DFT results

| formula | space group | case | method | lowest optical phonon at the zone centre (negative if imaginary) [cm⁻¹] |
|---|---|---|---|---|
| Pt10SiGe | P-1 | - | MACE-MPA-0 (machine-learned potential) | 38.60 |
| LaAgSb | P-6m2 | - | DFT (PBEsol) | 29.00 |
| FeCo2Sb | I4/mmm | -1% biaxial strain in the (001) plane | CHGNet 0.3.0 (machine-learned potential) | 33.30 |
| LaCr2Si2C | P4/mmm | - | DFT (PBEsol) | 165.1 |
| LiAgAl2Te4 | I-4 | - | DFT-LDA | 36.45 |
| Sc2InBN4 | Pm | - | SevenNet-l3i5 (machine-learned potential) | -538.5 |
| Zn2Pb2Bi3As | C2 | - | DFT-LDA | 29.10 |
| InGa3P2Sb2 | Pm | - | DFT (PBEsol) | 13.27 |
| RbIn2TlSe4 | P-6m2 | +1% biaxial strain in the (10-10) plane | DFT (PBEsol) | 32.21 |
| Li2HfI6 | R-3 | - | PET-OMAD-S+D3(BJ) (machine-learned potential) | 54.37 |
| B3As2Sb | Imm2 | +1.2% biaxial strain in the (010) plane | DFT (PBEsol) | 138.7 |
| Rb4SnP2 | R-3m | - | DFT (PBEsol) | -170.5 |